Calculated properties

1. Mg2Ir2Ge (#71): r²SCAN width of hyperbolic range 0.00 eV, mean interband ε2 from 800 to 2500 nm 18
2. TiTa5C6 (#12): r²SCAN width of hyperbolic range 0.00 eV, mean interband ε2 from 800 to 2500 nm 11
3. RuAgZn (#129): r²SCAN width of hyperbolic range 0.39 eV, mean interband ε2 from 800 to 2500 nm 39
4. Mg2Cu4Ga3 (#64): r²SCAN width of hyperbolic range 0.00 eV, mean interband ε2 from 800 to 2500 nm 49
5. MgNi2Zn2 (#127): r²SCAN width of hyperbolic range 0.00 eV, mean interband ε2 from 800 to 2500 nm 33
6. Mg3InSn2 (#65): r²SCAN width of hyperbolic range 0.29 eV, mean interband ε2 from 800 to 2500 nm 26
7. CaRh6Zn5 (#71): r²SCAN width of hyperbolic range 0.00 eV, mean interband ε2 from 800 to 2500 nm 27
8. Y4MgRh5 (P4/mmm): r²SCAN width of hyperbolic range 0.00 eV, mean interband ε2 from 800 to 2500 nm 35
9. Zr3Ta4 (#139): r²SCAN width of hyperbolic range 0.00 eV, mean interband ε2 from 800 to 2500 nm 50
10. Ca3MgZn (#63): r²SCAN width of hyperbolic range 0.00 eV, mean interband ε2 from 800 to 2500 nm 22
11. ZrNb (#59): r²SCAN width of hyperbolic range 0.00 eV, mean interband ε2 from 800 to 2500 nm 61
12. MgRh3Ga2 (#191): r²SCAN width of hyperbolic range 0.00 eV, mean interband ε2 from 800 to 2500 nm 43